We ran DFT (r2SCAN) on a Zn atom (bonded to 4 O; 2.63 Å from the defect) at an O vacancy (charge +2; the missing O was bonded to 2 In, 1 Ga and 1 Zn; nearest metals Ga at 2.1 Å, In at 2.4 Å, Zn at 2.6 Å, In at 2.8 Å and Zn at 3.2 Å) in amorphous InGaZnO4 (remark: such values missed their lab check; a learned potential made the glass; includes a lasting rearrangement of the glass) and found that its ⁶⁷Zn quadrupole coupling C_Q (eQV_zz/h) is 28.9 MHz and its quadrupole asymmetry parameter η is 0.50.